First-principles data

Within DFT (r2SCAN), Ge2LuNi2 [No. 139] (after r2SCAN structural relaxation) is found to have an average Fermi velocity of 5.52 ×10⁵ m/s.
An O atom (bonded to 2 In and 1 Zn at 1.94 to 2.06 Å) in amorphous 10:1:1 indium-gallium-zinc oxide (defect-free quenched configuration #1) was studied in DFT (r2SCAN) (remark: such values missed their lab check; a learned potential made the glass), where its ¹⁷O NMR quadrupolar coupling parameter C_Q equals 5.85 MHz and its EFG asymmetry parameter η equals 0.15.
A Ga atom (bonded to 4 O at 1.83 to 1.87 Å) (the lower in coupling of 2 such) in amorphous In-Ga oxide (In:Ga = 1:1) (defect-free, quenched sample 3) was studied in HSE06 on r2SCAN geometries (remark: such values missed their lab check; a learned potential made the glass), where its ⁷¹Ga quadrupolar coupling constant C_Q equals -3.7 MHz.
Al(CH3)I* → AlI* + CH3* on Mo(110) was studied in harmonic transition-state theory on RPBE//rev-vdW-DF2 (remark: no saddle, as the path falls straight to the products), where its log10 of the reverse rate coefficient in s⁻¹ per surface site at 300 °C, for unit coverages of the reacting species equals 7.0.
The reaction [C4H9S]* + AlCl3 → Cl* + [C4H9S]AlCl2* at a full inhibitor layer of butanethiol (bound by BuSH → C4H9S* + ½ H2; 6.1 per nm²), less one molecule per cell, on bare copper(111) (lateral cell area: 1.48 nm²) was studied in optB88-vdW//r2SCAN+rVV10 (remark: not checked against measurements; the top may be a constrained point on the way into the layer), where its TS energy relative to separated reactants equals -0.37 eV.
An I atom (bonded to Hf, and to 3 Ir of the surface) of intact adsorbed HfI4 on Ir(111), with a quarter layer of O in fcc hollows (2×2) (coverage 0.98 per nm²) was studied in PBEsol ΔSCF on r2SCAN+rVV10 geometries (remark: not checked against measurements; partly dissociated, with a bond stretched by over 18%; at best metastable, as a reacted form is lower; a bond of the surface opens), where its I 3d5/2 CLS vs. Hf-bonded I in gas-phase HfI4 (WF of the adsorbate-free surface added) equals -0.82 eV.
An In atom (bonded to 6 O; to 7 O without the defect; 2.39 Å from the defect) at an O vacancy (charge +2; the missing O was bonded to 3 In and 1 Ga; nearest metals In at 2.1 Å, Ga at 2.1 Å, In at 2.4 Å, In at 2.7 Å and Ga at 3.1 Å) in amorphous In-Ga oxide (In:Ga = 2:1) was studied in LAK on r2SCAN geometries (remark: such values missed their lab check, which had only other elements; a learned potential made the glass), where its nuclear quadrupole interaction constant C_Q(¹¹⁵In) equals -207 MHz.
Within PBE0-D3(BJ), the gas-phase reaction Ag(NEtMe) → AgH + MeN=CHMe (remark: not checked against measurements) is found to have a single-step enthalpy barrier at 298 K of 145.8 kJ/mol and an entropy change from reactants to transition state at 298 K and 1 bar, one step of 1 J/(mol K).